Simulation summary

[SevenNet-0 (machine-learned potential)] Li2CSe3 (space group P63/mcm), neutral selenium monovacancy, 36-atom supercell, referenced to the pure elements: E_f = 0.5 eV